Calculated properties

HfF4(100) facet, reaction Hf* + 4 F* + 3 Hacac(g) → Hf vacancy + HfF(acac)3(g) + 3 HF(g) at a top Hf atom (originally bonded to 6 F), 1.52 nm² cell / rev-vdW-DF2//r2SCAN+rVV10 (remark: r2SCAN+rVV10 missed its lab check on which materials etch) / overall reaction energy per atom removed 2.70 eV
α-AlF3(11-20) surface, reaction Al* + 3 F* + 3 H2(g) → Al vacancy + AlH3(g) + 3 HF(g) at a top Al atom (originally bonded to 5 F), 1.39 nm² cell / HSE06-D3(BJ)//r2SCAN+rVV10 (remark: r2SCAN+rVV10 missed its lab check on which materials etch) / overall reaction energy per atom removed 8.72 eV
fluorinated α-Al2O3(0001) with 10.2×10¹⁴ F/cm², reaction Al* + 3 F* + PMe3(g) → Al vacancy + AlF3(PMe3)(g) at a top Al atom (originally bonded to 3 F and 3 O), in a rebuilt form of the surface, 1.37 nm² cell / ωB97M-V//r2SCAN+rVV10 (remark: not checked against measurements; the starting site has a lower form; the surface has many rebuilt forms, and lower ones may exist) / overall reaction energy per atom removed 3.05 eV
ZnO (bulk) (P63mc), etch reaction ZnO(s) + 2 HCl(g) + NH3(g) → ZnCl2(NH3)(g) + H2O(g) / RPBE//r2SCAN+rVV10 (remark: only r2SCAN+rVV10 has a lab check's verdict) / overall reaction energy per atom removed -1.49 eV
HfF4 (bulk) (C2/c), etch reaction HfF4(s) + 2 CF3COOH(g) → HfF2(CF3COO)2(g) + 2 HF(g) / r2SCAN+rVV10 / overall reaction energy per atom removed 3.09 eV
(-111) crystal plane of beta-phase ZrF4, as a surface, reaction Zr* + 4 F* + 2 C2H6(g) → Zr vacancy + ZrF2(C2H5)2(g) + 2 HF(g) at a top Zr atom (originally bonded to 6 F), 1.80 nm² cell / HSE06-D3(BJ)//r2SCAN+rVV10 (remark: r2SCAN+rVV10 missed its lab check on which materials etch) / overall reaction energy per atom removed 7.21 eV
LaF3(0001) facet, reaction La* + 3 F* + SiH4(g) → La vacancy + LaHF2(g) + SiH3F(g) at a top La atom (originally bonded to 9 F), 1.33 nm² cell / r2SCAN+rVV10 (remark: this method missed its lab check on which materials etch) / overall reaction energy per atom removed 7.65 eV
bulk NiCl2 (R-3m), etch reaction NiCl2(s) + Hacac(g) → NiCl(acac)(g) + HCl(g) / rev-vdW-DF2//r2SCAN+rVV10 (remark: only r2SCAN+rVV10 has a lab check's verdict) / overall reaction energy per atom removed 1.89 eV
fluorinated (-111)-oriented slab of monoclinic HfO2 with 18.3 × 10¹⁴ fluorine atoms per cm², reaction Hf* + 4 F* + SiH4(g) → Hf vacancy + HfHF3(g) + SiH3F(g) at a top Hf atom (originally bonded to already come out onto the surface, 6.3 Å from its site, and has 6 F), in a rebuilt form of the surface, 1.31 nm² cell / ωB97M-V//r2SCAN+rVV10 (remark: r2SCAN+rVV10 missed its lab check on which materials etch; the surface has many rebuilt forms, and lower ones may exist; the surface is metastable, as it has a lower form) / overall reaction energy per atom removed 3.84 eV
(100) ScF3 at the fivefold site, reaction Sc* + 3 F* + HCl(g) → Sc vacancy + ScF2Cl(g) + HF(g) at a top Sc atom (originally bonded to 5 F), 1.62 nm² cell / HSE06-D3(BJ)//r2SCAN+rVV10 (remark: r2SCAN+rVV10 missed its lab check on which materials etch; the vacancy's form may be peculiar to r2SCAN+rVV10) / overall reaction energy per atom removed 5.88 eV